We ran GGA-PBE on a Hf₂ZrCN₂(010) slab (space group No. 44) (9.2 Å slab) and found that its surface energy γ is 1.49 J m-2.
When a Zr substitutional on Nb (Zr_Nb) in VTaNbC₃ (space group No. 156) (1/4 substitution) is calculated with PET-OMAD-S (machine-learned potential), the substitution energy E_sub is -0.78 eV.
When ordered W₀.₂₅Mo₀.₇₅ (space group No. 67) is calculated with EAM (force field) (remark: without LO-TO splitting), the ω_max(Γ) is 283 cm^-1.
We ran GGA-PBE on a cubic GaN(110) slab (6.4 Å slab) and found that its ionization potential is 5.75 eV. In the lab, GaN (P63mc) shows an ionisation energy of 7.5 eV (p-type; sum of electron affinity and band gap).
We ran PET-OMat-S (machine-learned potential) on ordered Ta₀.₅Nb₀.₅N (space group No. 187) and found that its heat of formation is -1.17 eV per atom.
When ordered Al₀.₅InGa₀.₅O₃ (space group No. 146) is calculated with GGA-PBEsol, the average volume per atom is 10.9 Å^3/atom.
When a SrAg₂(110) slab (space group No. 74) (8.0 Å slab) is calculated with GGA-PBE (remark: doubtful: it includes the strain energy of another functional's geometry), the surface energy γ is 0.87 J m-2.
We ran GGA-PBEsol on MgCdTeSe (space group I212121) and found that its mass density is 4.700 g cm⁻³, its average nearest-neighbor distance is 2.654 Å, its a-axis lattice constant is 6.234 Å, its lattice constant b is 6.241 Å, its unit cell dimension c is 12.47 Å and its average nearest-neighbor distance around Te (CN = 4) is 2.774 Å.
When an isolated sheet of NbS₂Br₂ (space group No. 2) (1 layer thick) is calculated with LDA, the electron affinity (EA) is 4.12 eV.
When an AlBN₂(112̄0) slab (space group No. 156) (5.7 Å slab) is calculated with PBE0@PBE, the ionization potential is 6.32 eV.
We ran AM05 on a neutral Cu interstitial (Cuᵢ) in ReO3-type MoO₃ (space group No. 221) (32-atom cell, O-rich growth conditions) (remark: doubtful: it includes the strain energy of another functional's geometry) and found that its defect formation enthalpy ΔHf is 0.41 eV.
We ran rSCAN on an In₂NAs(100) slab (space group No. 31) (7.8 Å slab) (remark: doubtful: it includes the strain energy of another functional's geometry) and found that its surface energy γ is 0.40 J m-2.